{"formula": "Bi4S3OTe2", "sg": "C222", "xc": "HSE06", "remark": "doubtful: it includes the strain energy of another functional's geometry", "energy of mixing from Bi2O2Te and Bi2S2Te in the I4/mmm structure [meV/atom]": 79.76}